Sc₃RhCo₂ intermetallic (P4/mmm, #123), (101) facet, film thickness 8.9 Å; PBEsol; mean distance to the nearest neighbour: 2.569 Å; distance between the film's outermost nuclei: 7.688 Å; shortest distance between two atoms: 2.438 Å
RuRh intermetallic (P3̄m1, #164), (0001) facet, film thickness 17.1 Å; r2SCAN+SOC (remark: doubtful: it includes the strain energy of another functional's geometry); surface energy: 2.0 J/m²
W₃MoS₃Se₅ (P3m1, #156); HSE06@PBE; computed widest gap near the Fermi level: 0.903 eV; computed gap between filled and empty levels: 0.903 eV
SrIrZn₂ intermetallic (R3̄m, #166), (112̄0) facet, film thickness 6.4 Å; MS-B86bl (remark: doubtful: it includes the strain energy of another functional's geometry); surface energy: 1.1 J/m²
Co₄Pt₆Ni₂CuAu₃ (P1, #1); EAM (force field); shear modulus (Hill average): 46.18 GPa; Young's modulus (Hill average): 128.8 GPa; highest zone-centre vibration of the computed cell: 269.5 cm⁻¹; energy of mixing from Co2Pt3NiCu2 and Co2Pt3NiAu2 in the C2/m structure: -1.773 meV/atom; Poisson's ratio (Hill average): 0.394; longitudinal speed of sound in a polycrystal: 3.966 km/s
barium titanium oxide (BaTiO₃) (C222₁, #20), platinum substituting for titanium (Pt(Ti)) (site 1 of 2), 1/6 substitution; PBEsol; substitution energy: 7.8 eV
Ir₈Cu intermetallic (I4/mmm, #139), (110) facet, film thickness 5.7 Å; HSE06 (remark: doubtful: it includes the strain energy of another functional's geometry); surface energy: 3.1 J/m²
cesium platinum hydride (Cs₃PtH₅) (P4/mbm, #127), rubidium substituting for cesium (Rb(Cs)) (14-fold site), 1/12 substitution; HSE06; substitution energy: 0.1 eV
La₄PSbAs₂ (Cmmm, #65); LDA (remark: doubtful: it includes the strain energy of another functional's geometry); energy of mixing from La4PAs3 and La4PSb3 in the Cmmm structure: 6.556 meV/atom
WCo₂Pt intermetallic (I4̄m2, #119), (100) facet, film thickness 7.3 Å; r2SCAN; computed band gap: 0.0 eV
TaAlB (Cmcm), (100) surface, 4.9 Å film; r2SCAN; density of states within about 0.2 eV of the Fermi level: 0.567 states/eV per atom
cesium palladium sulfide (Cs₂PdS₂) (Cmc2₁, #36), (100) facet, film thickness 7.4 Å; PBEsol; computed smallest direct gap: 0.908 eV
magnesium cadmium zinc sulfide (MgCd₂Zn₃S₆) (P3m1, #156), chlorine substituting for sulfur (Cl(S)) (site 3 of 6), 1/24 substitution; PBEsol; substitution energy: 0.9 eV
LuScS₂Br₂ (Pmm2, #25), free-standing 2D crystal, 2L; r2SCAN; hole mass (harmonic mean over directions): 0.473 m_e
ZnSnGe2O7 (C2), neutral Zn-on-Ge antisite, 33-atom cell, from the pure elements; HSE06; formation energy: 5.5 eV
Ba2HgAsBi (Cmc21), (100) surface, 7.2 Å film; PBEsol; electron affinity: 2.8 eV
zirconium oxide (Zr₂O) (Pnnm, #58); MACE-MPA-0 (machine-learned potential) (remark: doubtful: it relaxed to a cell whose proportions differ from the given one's by over 8%); volume: 16 Å³ per atom
BiIn3Sb2Te9 (Cm), sheet, 2 layers; BEEF-vdW (remark: doubtful); ionization energy: 5.4 eV
Nb₄SnC₂S (112̄0) surface (P6̄m2, #187), film thickness 8.1 Å; HSE06; work function: 3.9 eV
lutetium bismuth oxide (LuBiO₃) (R3c, #161), (112̄0) facet, film thickness 11.8 Å; HISS; ionization energy: 6.9 eV
CoPt₂Ni₂ intermetallic (I4mm, #107), neutral platinum antisite on the cobalt site (Pt(Co)), 25-atom simulation cell, with respect to the elemental phases; PBEsol; formation energy: -0.1 eV
WFeCo₂ intermetallic (P4/mmm, #123), gold substituting for iron (Au(Fe)), 1/8 substitution; HSE06; substitution energy: 0.9 eV
rhodium manganese telluride (RhMn₃Te₈) (R3̄m, #166); MACE-MPA-0 (machine-learned potential) (remark: doubtful: it includes the strain energy of another functional's geometry); formation energy: -0.3 eV per atom
lanthanum osmium germanide (LaOsGe₃) (I4mm, #107), (100) facet, film thickness 8.8 Å; r2SCAN (remark: doubtful); density of states within about 0.2 eV of the Fermi level: 0.473 states/eV per atom